Relaxed structures from a DFT study of Al on Ge's site next to Si on Ge's site in GeO2 (P42/mnm)

They can include metastable forms and reference structures, such as a clean host or a free molecule. Learned potentials proposed many of the starting structures, and made any amorphous part.

A periodic cell (AlGe46O96Si, charge -1), relaxed in HSEsol:
144
Lattice="0 8.7437 8.5478 8.7437 0 -8.5478 0 8.7437 -8.5478" pbc="T T T"
O 7.443 7.443 -14.247
O 7.919 9.568 -12.899
O 7.897 5.224 -12.826
Ge 6.573 6.574 -12.839
O 5.223 7.898 -12.826
Ge 6.57 10.917 -12.832
Ge 8.739 4.373 -11.398
O 7.41 7.411 -11.405
Ge 4.372 8.74 -11.398
O 5.723 10.07 -11.406
O 7.418 11.764 -11.406
O 7.893 5.223 -9.972
Ge 6.556 6.556 -9.978
O 5.222 7.893 -9.972
O 3.534 9.593 -9.974
O 7.897 9.591 -9.991
Ge 6.56 10.927 -9.977
O 5.224 12.264 -9.977
O 7.894 13.954 -9.974
O 7.408 7.409 -8.553
O 7.414 3.027 -8.538
Ge 4.371 4.372 -8.541
Ge 8.74 4.367 -8.546
O 5.713 5.713 -8.548
O 3.026 7.414 -8.538
Al 0 8.744 -8.513
Ge 4.366 8.741 -8.546
O 1.343 10.087 -8.543
O 5.712 10.079 -8.55
O 3.042 11.786 -8.541
O 7.409 11.775 -8.55
O 5.701 14.445 -8.541
O 7.4 16.144 -8.543
Ge 6.599 2.145 -7.111
O 5.226 3.517 -7.123
O 3.517 5.227 -7.123
O 7.897 5.228 -7.124
Ge 2.144 6.599 -7.111
Ge 6.559 6.559 -7.122
O 5.228 7.897 -7.124
O 3.528 9.59 -7.118
O 7.896 9.591 -7.125
Ge 2.16 10.904 -7.129
Ge 6.559 10.928 -7.124
O 5.222 12.265 -7.117
O 7.898 13.959 -7.118
Ge 6.583 15.327 -7.129
O 7.916 0.828 -7.035
O 0.827 7.916 -7.035
O 5.689 1.347 -5.693
O 3.031 3.031 -5.695
O 7.396 3.054 -5.693
Ge 4.371 4.372 -5.706
Ge 8.74 4.374 -5.698
O 1.347 5.69 -5.693
O 5.712 5.713 -5.695
O 3.054 7.397 -5.693
O 7.407 7.407 -5.695
Si 0 8.744 -5.733
Ge 4.374 8.741 -5.698
O 1.3 10.044 -5.699
O 5.712 10.079 -5.698
O 3.019 11.764 -5.705
O 7.409 11.775 -5.698
Ge 4.371 13.116 -5.698
O 5.723 14.468 -5.705
O 0.824 7.919 -4.352
O 3.52 0.847 -4.27
Ge 2.186 2.186 -4.264
O 0.846 3.521 -4.27
O 5.222 3.522 -4.273
O 3.521 5.222 -4.273
O 7.897 5.223 -4.27
Ge 2.173 6.571 -4.284
Ge 6.557 6.558 -4.264
O 5.223 7.898 -4.27
O 3.52 9.59 -4.278
O 7.896 9.591 -4.263
Ge 2.169 10.914 -4.291
Ge 6.562 10.926 -4.271
O 0.846 12.264 -4.278
O 5.219 12.268 -4.277
O 3.524 13.963 -4.277
Ge 4.371 4.372 -2.854
O 1.325 5.724 -2.858
O 3.02 7.418 -2.858
Ge 0 8.744 -2.894
O 1.332 10.077 -2.858
O 5.699 10.087 -2.852
O 3.029 11.773 -2.858
O 7.4 11.789 -2.852
O 1.343 14.443 -2.852
O 5.714 14.458 -2.858
O 3.044 16.145 -2.852
O 3.033 3.034 -2.841
O 5.71 5.71 -2.841
O 7.402 7.403 -2.843
Ge 4.371 8.748 -2.85
Ge 0.004 13.115 -2.85
Ge 4.371 13.116 -2.841
Ge 2.178 2.178 -1.404
O 0.849 3.534 -1.426
O 3.519 5.224 -1.429
Ge 2.183 6.561 -1.429
Ge 6.565 6.566 -1.404
O 0.846 7.897 -1.443
O 5.209 7.894 -1.426
O 3.521 9.595 -1.424
O 7.89 9.597 -1.416
Ge 2.187 10.931 -1.43
Ge 6.586 10.902 -1.421
O 0.85 12.265 -1.424
O 5.225 12.262 -1.421
O 3.518 13.969 -1.421
Ge 2.157 15.33 -1.421
O 0.853 16.635 -1.416
Ge 4.371 4.372 0
O 1.334 5.712 -0.002
O 3.031 7.409 -0.002
Ge 0 8.744 -0.012
Ge 4.377 8.747 0.002
O 1.335 10.079 -0.005
O 5.717 10.073 0.01
O 3.03 11.775 0
Ge 0.003 13.121 0.002
O 1.329 14.461 0.01
O 0.845 3.529 1.43
O 3.521 5.222 1.43
Ge 2.184 6.56 1.424
O 0.847 7.897 1.423
O 5.215 7.898 1.43
O 3.515 9.591 1.424
Ge 2.184 10.929 1.426
O 0.846 12.26 1.424
Ge 4.369 8.747 2.85
Ge 0.003 13.114 2.85
O 1.334 5.712 2.85
O 3.031 7.409 2.85
Ge 0 8.744 2.861
O 1.336 10.08 2.853
Ge 2.181 6.562 4.277
O 0.847 7.897 4.284
Ge 0 8.744 5.745
O 1.341 10.085 5.705
